We ran a mean-field microkinetic model on r2SCAN+rVV10//rev-vdW-DF2 (worse than guessing on published processes) on thermal atomic layer deposition of NiSi from Ni(PF3)4 followed by SiH3N(CH3)2 on the mixed Ni/Si-terminated NiSi(111) surface (doses: 10 Pa for 2 s then 100 Pa for 10 s, with 5 s purges) (remark: this model missed its lab check; saturation is unsure, as dense layers rebuild the surface; no growth of NiSi, with solid SiC favoured; that may be false, as this functional puts deposition too far uphill) and found that its net Ni growth per cycle (300 °C) is 0.00 atoms/nm², its net Si growth per cycle (300 °C) is 0.00 atoms/nm², its net Ni growth per cycle (400 °C) is 0.00 atoms/nm² and its net Si growth per cycle (400 °C) is 0.00 atoms/nm².

When glide on (112) with slip vector 1/2[11-1] in vanadium (Im-3m) is calculated with r²SCAN (remark: not checked against measurements; a lower, probably false magnetic state was set aside), the unstable stacking fault energy (relaxed only along the normal) is 827 mJ/m² and the fraction of the slip at the energy's maximum (relaxed only along the normal) is 0.5.

We ran r2SCAN+rVV10 on the etch step (*Si)SiF3 + *Si-F → *Si + *Si + SiF4(g) (SiF4 leaving, with a neighbour's F; once the site has reacted with 2 F2) on Si(111) with one F bonded to every outermost Si atom (in-plane supercell area: 1.15 nm2) (remark: not checked against measurements; an adsorbed atom starts beneath the surface) and found that its reaction energy (to the adsorbed products, before desorption) is -0.30 eV.

When the reaction CH3CH(CH3)NCHCNC(CH2)CH3* + O* → CH3CH(CH3)NCHCNC(CH2)CH2* + OH* on Ni(111) is calculated with rev-vdW-DF2 (remark: this method missed its lab check; the barrier may be too low, as DFT didn't follow the whole path), the activation barrier from the separately adsorbed reactants is 1.22 eV.

We ran r2SCAN+rVV10 on one CO molecule on free-standing monolayer h-BN with a ten-atom hole (two fused rings) whose 8 rim atoms each carry one H (through-sheet diffusion saddle point, relaxed defect differs above and below, one side chosen as upper) and found that its harmonic wavenumber of the guest with the sheet held still (highest mode) is 2173 cm-1, its harmonic wavenumber of the guest with the sheet held still (2nd highest mode) is 149 cm-1 and its harmonic wavenumber of the guest with the sheet held still (3rd highest mode) is 121 cm-1.

When an O atom (bonded to 2 In and 1 Ga; to 2 In, 1 Ga and 1 Zn without the defect; 3.00 Å from the defect) at interstitial H (charge +1; as a hydroxyl; nearest metals In at 2.6 Å, In at 2.7 Å, Zn at 2.8 Å, Zn at 3.0 Å and In at 3.1 Å) in underdense amorphous InGaZnO4 of density 5.53 g/cm³ is calculated with HSE06 on r2SCAN geometries (remark: such values missed their lab check; a learned potential made the glass), the quadrupole coupling C_Q of ¹⁷O is 6.45 MHz.

We ran HSE06 + Boltzmann transport with a constant mean free path on Hf2Pd intermetallic (I4/mmm) (after r2SCAN structural relaxation) (remark: not checked against measurements) and found that its transverse orbital magnetoresistance Δρ/ρ (averaged over three axes, with field times mean free path at 100 T nm) is 0.54 %, its transverse orbital magnetoresistance Δρ/ρ (averaged over three axes, with field times mean free path at 1000 T nm) is 21 %, its longitudinal orbital magnetoresistance Δρ/ρ (averaged over three axes, with field times mean free path at 100 T nm) is 0.28 % and its longitudinal orbital magnetoresistance Δρ/ρ (averaged over three axes, with field times mean free path at 1000 T nm) is 11 %.

When gaseous NOI⁺ (doublet, cation of: iodooxonitrogen) is calculated with ωB97X-D3(BJ), the harmonic wavenumber (mode 1 of 3 in ascending order) is 156 cm-1, the harmonic wavenumber (mode 2 of 3 in ascending order) is 360 cm-1 and the harmonic wavenumber (mode 3 of 3 in ascending order) is 2227 cm-1.

We ran r²SCAN on calcium fluoride (Fm-3m) (fluorite structure, uniaxial tension along [100], all other stress components relaxed) (remark: past the first instability in r2SCAN) and found that its transverse strain (along [010], at 42.5% tensile strain) is -1.1 %, its transverse strain (along [010], at 45% tensile strain) is -0.6 %, its transverse strain (along [010], at 47.5% tensile strain) is -0.1 %, its transverse strain (along [010], at 50% tensile strain) is 0.4 %, its transverse strain (along [010], at 52.5% tensile strain) is 1.0 % and its transverse strain (along [010], at 55% tensile strain) is 1.6 %.

When dicarbonyl(cyclopentadienyl)cobalt adsorbed on a full inhibitor layer of aniline (bound by aniline → C6H6N* + ½ H2; 1.9 per nm²), less one molecule per cell, on clean (0001) facet of Ru (in-plane cell area 1.57 nm², pressure of the gas 10 Pa) is calculated with transition-state theory on optB88-vdW//r2SCAN+rVV10 (remark: not checked against measurements; with estimated vibrations), the log10 of the equilibrium fractional coverage by the intact molecule, ignoring reactions (250 °C) is 0.0.

We ran ωB97M-V//ωB97X-D3(BJ) on the gas-phase dissociative ionization e⁻ + ZrCl2(NEtMe) → ZrCl2 + NEtMe⁺ (rearranged) + 2 e⁻ (remark: not checked against measurements) and found that its thermochemical threshold energy at 0 K is 9.27 eV.

When an O vacancy near the SiO2/strained-Si0.5Ge0.5(001) interface, strain set by Si (distance to interface 2 = 2.1 Å, in a-SiO2, Si coordination number 2) is calculated with HSE (remark: one site in one model; the defect moves or rebonds away from this site), the net spin moment (charge state +2) is 0.00 μB and the shortest distance across the vacancy, Si-Si (charge state +2) is 4.83 Å.

We ran HISS on a threefold-coordinated Si atom (Si_3≡Si•) near the interface of Hf0.5Zr0.5O2/SiO2 on Si(001) (0.7 Å from the bottom SiO2/Si(001) interface (interface 4), on the Si side) (remark: one site in one model; shallow levels aren't counted) and found that its stable charge with the Fermi level at the VBM of Si is 1 e and its stable charge with the Fermi level at the CBM of Si is -1 e.

We ran r2SCAN+rVV10 on the reaction Hf(NMe2)4 → HfC8H24N4(H)* (in which the surface's O-H bond parts, with what it took from the surface in brackets; Hf(NMe2)4 = tetrakis(dimethylamido)hafnium) at a full inhibitor layer of benzenethiol (bound by PhSH + OH* → C6H5S* + H2O; 4.2 per nm²), less one molecule per cell, on OH-terminated amorphous HfO2 (6.7 OH nm⁻²) (1.19 nm² periodic slab model) (remark: an unconfirmed saddle; one patch of a glass that a learned potential made) and found that its Bader charge of the reacting O atom at the transition state is -1.35 e, its Bader charge of the reacting H atom at the transition state is 0.60 e and its Bader charge of the reacting N atom at the transition state is -1.21 e.

We ran RPBE on NH2 adsorbed on the clean Pt(111) surface (0.94 intact molecules per nm²) (remark: the same calculation in r2SCAN+rVV10 missed its lab check) and found that its adsorption energy (negative if bound) is -2.09 eV.

When the gas-phase addition Mo((CH3)3CN)2(N(CH3)2)2 + H2 → MoH((CH3)3CNH)((CH3)3CN)(N(CH3)2)2 is calculated with ωB97X-D3(BJ), the H-H distance (broken bond, in the product) is 3.66 Å, the H-H Mayer bond order (broken bond, in the product) is 0.00, the Mo-H distance (new bond in the product) is 1.68 Å, the Mo-H Mayer bond order (new bond in the product) is 0.91, the H-N distance (new bond in the product) is 1.01 Å and the H-N Mayer bond order (new bond in the product) is 0.94.

When polar orthorhombic (Pca21) ZrO2 with N on 1.56% of the anion sites and F on 1.56% of the anion sites (unstressed Zr32O62NF supercell, single-domain, long axis labelled 1, positive 3 along the polarization relative to the fluorite parent phase) is calculated with GGA-PBEsol (remark: not checked against measurements), the piezoelectric constant e33 is -1.40 C/m², the piezoelectric constant e31 is -1.50 C/m², the piezoelectric constant e32 is -1.72 C/m², the piezoelectric constant e15 is -0.26 C/m² and the piezoelectric constant e24 is 0.74 C/m².

We ran LAK on r2SCAN geometries on an O atom (neighbours Ga at 1.93 Å (which has 5 O), In at 2.16 Å (4 O), In at 2.17 Å (3 O), In at 2.36 Å (6 O); 2.34 Å from the defect) at an O vacancy holding one H (charge -1; as H on metal; the missing O was bonded to 3 In; nearest metals In at 2.1 Å, In at 2.2 Å, In at 2.3 Å, In at 2.6 Å and In at 3.6 Å) in amorphous InGaZnO_x (In/Ga/Zn molar ratio 10/1/1) (remark: such values missed their lab check; a learned potential made the glass; it may ionize in a larger cell; metals trap two of the electrons, and in HSE06 such forms are almost never as stable as charge +1) and found that its quadrupole coupling C_Q of ¹⁷O is -0.58 MHz and its field-gradient asymmetry η is 0.77.

When F_i defect in amorphous In-Ga oxide, cation ratio In:Ga = 1:2 (site where it relaxes to a fluoride ion in the -1 charge state, F coordinated to Ga (1.92 Å) and In (2.14 Å), Fermi level at the CBM, relative to ½F2) is calculated with r²SCAN (remark: a learned potential made the glass; not checked against measurements; one site in one model), the formation energy (charge -1) is -3.45 eV.

We ran LAK on r2SCAN geometries on an O atom (bonded to 2 In and 1 Ga; 3.04 Å from the defect) at an O vacancy holding one H (charge -1; as H on metal; the missing O was bonded to 4 In; nearest metals In at 1.9 Å, In at 2.0 Å, In at 2.3 Å, In at 2.3 Å and Ga at 3.5 Å) in amorphous InGaZnO_x (In/Ga/Zn molar ratio 3/1/2) (remark: such values missed their lab check; a learned potential made the glass; metals trap two of the electrons, and in HSE06 such forms are almost never as stable as charge +1) and found that its quadrupole coupling C_Q of ¹⁷O is 3.92 MHz.

When H2S on the bare In0.5Ga0.5As(110) surface (0.69 intact molecules per nm²) is calculated with r2SCAN+rVV10 (remark: this method missed its lab check; the alloy is an ordered stand-in), the adsorption energy (negative if bound) is -0.82 eV.

We ran HSE06-D3(BJ)//r2SCAN+rVV10 on Mo(CO)6 adsorbed on β-Si3N4(0001) surface with 6.0 Cl atoms and 6.0 NH groups per nm² (1.50 nm² periodic slab model) (remark: not checked against measurements) and found that its molecular adsorption energy (negative if bound) is -0.46 eV.

When Co ad-cluster of 3 atoms on Cu(111) (lowest-energy 3D or upright configuration) is calculated with r2SCAN+rVV10, the shortest Co-Co distance within the cluster is 2.28 Å, the shortest distance to a surface Cu atom is 2.40 Å, the net Bader charge on the cluster is 0.39 e, the net Hirshfeld spin moment on the cluster is 6.8 μB and the adhesion energy against the free cluster frozen in this shape (positive if bound) is 4.92 eV.

We ran LAK on r2SCAN geometries on an O atom (bonded to 3 Ga; 2.92 Å from the defect) at an O vacancy holding one H (charge +1; as H on metal; the missing O was bonded to 1 Ga and 3 Zn; nearest metals Ga at 1.7 Å, Zn at 2.1 Å, Zn at 2.4 Å, Zn at 2.8 Å and Zn at 3.3 Å) in amorphous InGaZnO_x (In/Ga/Zn molar ratio 1/3/6) (remark: such values missed their lab check; a learned potential made the glass) and found that its quadrupole coupling C_Q of ¹⁷O is 5.09 MHz.

We ran r2SCAN+rVV10 on rev-vdW-DF2 geometries on an ordered monolayer of the phosphonic acid C4H11O3P (R-PO(OH)2 → RPO3H* + ½ H2, R = butyl) on clean W(110) single-crystal surface (packing density 4.72 molecules/nm², 1 per supercell) (remark: this kind of calculation missed its lab check; such changes were mostly too negative) and found that its change in work function on coating is -3.26 eV.

We ran HSE06 on r2SCAN+rVV10 geometries on tetragonal P42/nmc Hf0.5Zr0.5O2 with Sr substituting 9.38% of the cation sites and charge-compensating vacancies on 4.69% of the O sites (relaxed lattice parameters and positions (zero stress), one Zr15Hf14Sr3O61 SQS, no configurational averaging) (remark: not checked against measurements; the tetragonal cell is distorted, and is tetragonal only on average; nearer to cubic than to tetragonal) and found that its calculated band gap (counting any defect levels) is 5.45 eV.

When a Sn_La center in hexagonal lanthanum(III) oxide (charge +1, on the O site with 4 La at 2.37 to 2.45 Å, atom: O with 1 Sn at 2.19 Å and 4 La at 2.61 to 2.86 Å, 2.2 Å from the defect) is calculated with r2SCAN ΔSCF (remark: such values missed their lab check), the core-level O 1s binding-energy shift (relative to the same site in the perfect crystal) is 0.54 eV, the core-level O 1s binding-energy shift (relative to the mean over O's sites in the perfect crystal) is 0.28 eV, the initial-state part of the O 1s shift (relative to the same site in the perfect crystal) is 0.47 eV and the final-state (screening) part of the O 1s shift (relative to the same site in the perfect crystal) is 0.07 eV.

When the reaction N-H* + Ru(PhEt)(Et-chd) → N-Ru(PhEt)(Et-chd·H)* (Ru(PhEt)(Et-chd) = (1-ethyl-1,4-cyclohexadiene)(ethylbenzene)ruthenium) on AlN(0001), with NH2 on three in four of the top Al atoms and NH3 on the rest (1.00 nm² cell) is calculated with r2SCAN+rVV10 (remark: this method missed its lab check on barriers; a lower path may exist; the polar slab has an unscreened field), the transition-state energy (relative to the separated reactants) is 1.83 eV.

We ran r²SCAN on the C_i–N_i center in 4H-silicon carbide (4H polytype, charge -1, C1 symmetry, atom: the defect's N, with 1 C and 2 Si as neighbours) and found that its on-site force constant (stiffest axis, with all other atoms held) is 68.9 eV/Å², its on-site force constant (middle axis, with all other atoms held) is 30.8 eV/Å² and its on-site force constant (softest axis, with all other atoms held) is 6.46 eV/Å².

We ran transition-state theory on ωB97M-V//PBE0-D3(BJ) on the gas-phase reaction MoBr5 + NH3 → MoBr4(NH2) + HBr (remark: not checked against measurements; the barrier from the reactants' complex may be much higher) and found that its log10 of the rate per molecule in s⁻¹ under 100 Pa of the co-reactant (200 °C) is -2.5, its log10 of the rate per molecule in s⁻¹ under 100 Pa of the co-reactant (300 °C) is -1.7 and its log10 of the rate per molecule in s⁻¹ under 100 Pa of the co-reactant (400 °C) is -1.2.

We ran PBEsol on rescaled r2SCAN geometries on one hydrogen atom captured by a single vacancy in osmium (P63/mmc) (H in 3-fold Os coordination) and found that its binding energy of interstitial H to the vacancy (positive if they attract, without zero-point energy) is 0.94 eV and its binding energy of interstitial H to the vacancy (positive if they attract, with zero-point energy from r2SCAN) is 0.92 eV.

We ran r2SCAN+rVV10//rev-vdW-DF2 on the reaction 3 MoO2Br2(g) + 4 SiHCl3(g) + 4 H2(g) → MoSi2(s) + 2 MoOBr3(g) + 2 SiCl4(g) + 4 HCl(g) + 4 H2O(g) (remark: this method missed its lab check, putting depositions too far uphill) and found that its electronic reaction energy is 1.52 eV, its reaction free energy with each gas at 1 bar (200 °C) is 1.33 eV, its reaction free energy with each gas at 1 bar (300 °C) is 1.15 eV and its reaction free energy with each gas at 1 bar (400 °C) is 0.98 eV.